Computed values

The etch step (*O)2Si(OH)2 + H2O(g) + H2O(g) → (*O)Si(OH)3 + *OH + H2O(g) (H2O breaking the Si-O back bond, with a second H2O as the proton's relay) on α-quartz SiO$_2$(0001) slab at a geminal hydroxyl coverage of 9.7 OH/nm² (lateral cell size: 1.44 nm²) was studied in transition-state theory on HSE06-D3(BJ)//r²SCAN+rVV10 (remark: r2SCAN+rVV10 missed its lab check on barriers), where its log10 of the rate constant of crossing the barrier in s⁻¹ (from the adsorbed state, 25 °C) equals -23.9, its log10 of the rate constant of crossing the barrier in s⁻¹ (from the adsorbed state, 250 °C) equals -8.7 and its log10 of the rate constant of crossing the barrier in s⁻¹ (from the adsorbed state, 600 °C) equals -0.5.
Within transition-state theory on RPBE//r²SCAN+rVV10, the etch step (*Si)SiF3 + *Si-F → *Si + *Si + SiF4(g) (SiF4 leaving, with a neighbour's F; once the site has reacted with 2 F2) on Si(111), with one F on each top Si atom (1.15 nm² cell) (remark: r2SCAN+rVV10 missed its lab check on barriers; an adsorbed atom starts beneath the surface) is found to have a log10 of the rate constant of crossing the barrier in s⁻¹ (25 °C) of -1.6, a log10 of the rate constant of crossing the barrier in s⁻¹ (250 °C) of 4.8 and a log10 of the rate constant of crossing the barrier in s⁻¹ (600 °C) of 8.3.
Within transition-state theory on RPBE//r²SCAN+rVV10, the reaction N (adatom) + As (top layer) → N (top layer) + As (adatom) (an adatom's exchange into the top layer) on clean AlAs(110) surface (1.36 nm² simulation cell) (remark: not checked against measurements; a lower path may exist) is found to have a log10 of the rate constant of crossing the barrier in s⁻¹ (400 °C) of 10.9, a log10 of the rate constant of crossing the barrier in s⁻¹ (550 °C) of 11.2 and a log10 of the rate constant of crossing the barrier in s⁻¹ (700 °C) of 11.5.
The reaction Mg (adatom) + Ga (top layer) → Mg (top layer) + Ga (adatom) (an adatom's exchange into the top layer) on clean GaP(110) (1.25 nm² cell) was studied in transition-state theory on HSE06-D3(BJ)//r²SCAN+rVV10 (remark: not checked against measurements), where its log10 of the rate constant of crossing the barrier in s⁻¹ (400 °C) equals 3.6, its log10 of the rate constant of crossing the barrier in s⁻¹ (550 °C) equals 5.4 and its log10 of the rate constant of crossing the barrier in s⁻¹ (700 °C) equals 6.6.
Within transition-state theory on HSE06-D3(BJ)//r²SCAN+rVV10 with a CCSD(T) cluster correction, the reaction SnCl2(g) + H* → SnHCl2* (insertion in a surface bond) at a surface Ge atom next to Ge on hydrogen-terminated Si(001)-2×1 surface (computational cell spanning 2.36 nm^2) (remark: not checked against measurements) is found to have a log10 of the rate constant of crossing the barrier in s⁻¹ (from the adsorbed state, 800 °C) of 6.0 and a log10 of the rate constant of crossing the barrier in s⁻¹ (from the adsorbed state, 1000 °C) of 7.1.
Within transition-state theory on rev-vdW-DF2//r²SCAN+rVV10, the etch step *AlF3 + *O + HF(g) + HF(g) → *AlF3-F + *O-H + HF(g) (HF splitting its H-F bond over AlF3 and O, with a second HF as the proton's relay) on fluorinated α-Al2O3(0001), with 15.3 bridging F per nm² (in-plane supercell area: 1.37 nm2) (remark: not checked against measurements; a lower path may exist; a surface atom is also pulled from its site) is found to have a log10 of the rate constant of crossing the barrier in s⁻¹ (from the adsorbed state, 25 °C) of -49.8, a log10 of the rate constant of crossing the barrier in s⁻¹ (from the adsorbed state, 250 °C) of -24.1 and a log10 of the rate constant of crossing the barrier in s⁻¹ (from the adsorbed state, 600 °C) of -10.5.
The reaction NH3(g) → NH2* + H* (dissociative adsorption; NH2 goes to the In atom and H to the N atom) at two bonded surface atoms (bare In and bare N) on clean InN(10$\bar{1}$0) surface (1.61 nm² simulation cell) was studied in transition-state theory on r²SCAN+rVV10 (remark: this method missed its lab check on barriers), where its log10 of the rate constant of crossing the barrier in s⁻¹ (from the adsorbed state, 400 °C) equals 8.2, its log10 of the rate constant of crossing the barrier in s⁻¹ (from the adsorbed state, 550 °C) equals 9.1 and its log10 of the rate constant of crossing the barrier in s⁻¹ (from the adsorbed state, 700 °C) equals 9.8.
Within transition-state theory on rev-vdW-DF2//r²SCAN+rVV10, the reaction PH2* → PH* + H* (decomposition of an adsorbed fragment; the group's H moves to a surface Ge atom that is three or more bonds from its site, and its P atom bonds to a surface Sn atom that is bonded to its site) at the two atoms of one dimer (Ge-PH2 and Sn-H) on clean Ge(001)-(2×1) apart from the reaction site (2.56 nm² simulation cell) (remark: r2SCAN+rVV10 missed its lab check on barriers) is found to have a log10 of the rate constant of crossing the barrier in s⁻¹ (300 °C) of -5.4, a log10 of the rate constant of crossing the barrier in s⁻¹ (400 °C) of -2.7 and a log10 of the rate constant of crossing the barrier in s⁻¹ (500 °C) of -0.7.
Within transition-state theory on ωB97M-V//r²SCAN+rVV10, the reaction O-H* + O-Hf(NMe2)3* → (O)2Hf(NMe2)2* + HNMe2 (later ligand exchange; following O-H* + Hf(NMe2)4 → O-Hf(NMe2)3* + HNMe2; the grafted Hf is bonded to two O of the surface) on hydroxylated m-ZrO$_2$($\bar{1}$11) (4.5 bridging OH nm⁻²) (1.33 nm² simulation cell) (remark: r2SCAN+rVV10 missed its lab check on barriers; may be largely strain) is found to have a log10 of the rate constant of crossing the barrier in s⁻¹ (100 °C) of -4.5, a log10 of the rate constant of crossing the barrier in s⁻¹ (200 °C) of -0.8, a log10 of the rate constant of crossing the barrier in s⁻¹ (300 °C) of 1.6 and a log10 of the rate constant of crossing the barrier in s⁻¹ (400 °C) of 3.3.
Within transition-state theory on rev-vdW-DF2//r²SCAN+rVV10, the reaction O-H* + WF6 → O-WF5* + HF (first ligand exchange) on Ge(100)-(2×1), OH + H on every dimer, non-alternating (all OH on the same side of the dimer row) (1.28 nm² simulation cell) (remark: r2SCAN+rVV10 missed its lab check on barriers) is found to have a log10 of the rate constant of crossing the barrier in s⁻¹ (from the adsorbed state, 300 °C) of 7.5 and a log10 of the rate constant of crossing the barrier in s⁻¹ (from the adsorbed state, 400 °C) of 8.4.
The reaction OH* + aniline → NHPh* + H2O (surface group's replacement) on hydroxylated β-Ga$_2$O$_3$(010) with 5.8 terminal and 5.8 bridging OH/nm² (1.37 nm² simulation cell) was studied in transition-state theory on rev-vdW-DF2//r²SCAN+rVV10 (remark: not checked against measurements; a higher saddle may lie on the way; the barrier may be largely the molecule's release from another site; the products lie above the transition state), where its log10 of the rate constant of crossing the barrier in s⁻¹ (from the adsorbed state, 100 °C) equals 1.2, its log10 of the rate constant of crossing the barrier in s⁻¹ (from the adsorbed state, 200 °C) equals 3.7, its log10 of the rate constant of crossing the barrier in s⁻¹ (from the adsorbed state, 300 °C) equals 5.4 and its log10 of the rate constant of crossing the barrier in s⁻¹ (from the adsorbed state, 400 °C) equals 6.5.
The reaction O-H* + O-Hf(C5H5)(NMe2)2* → (O)2Hf(C5H5)(NMe2)* + HNMe2 (later ligand exchange; following O-H* + HfCp(NMe2)3 → O-Hf(C5H5)(NMe2)2* + HNMe2; the grafted Hf is bonded to two O of the surface) on hydroxylated m-HfO$_2$($\bar{1}$11) with 2.3 terminal and 2.3 bridging OH groups per nm² (1.31 nm² simulation cell) was studied in transition-state theory on ωB97M-V//r²SCAN+rVV10 (remark: r2SCAN+rVV10 missed its lab check on barriers; a higher saddle may lie on the way), where its log10 of the rate constant of crossing the barrier in s⁻¹ (100 °C) equals 0.5, its log10 of the rate constant of crossing the barrier in s⁻¹ (200 °C) equals 3.2, its log10 of the rate constant of crossing the barrier in s⁻¹ (300 °C) equals 5.1 and its log10 of the rate constant of crossing the barrier in s⁻¹ (400 °C) equals 6.3.
Within transition-state theory on HSE06-D3(BJ)//r²SCAN+rVV10, the reaction O-SiH2(NHtBu)* + H2O → O-SiH2(OH)* + tBuNH2 (co-reactant's ligand exchange; following O-H* + SiH2(NHtBu)2 → O-SiH2(NHtBu)* + tBuNH2; the grafted Si is bonded to one O of the surface) on a-InGaZnO$_4$ with 6.9 OH/nm² (1.16 nm² simulation cell) (remark: r2SCAN+rVV10 missed its lab check on barriers; one patch of a glass that a learned potential made) is found to have a log10 of the rate constant of crossing the barrier in s⁻¹ (from the adsorbed state, 300 °C) of 8.0 and a log10 of the rate constant of crossing the barrier in s⁻¹ (from the adsorbed state, 400 °C) of 8.7.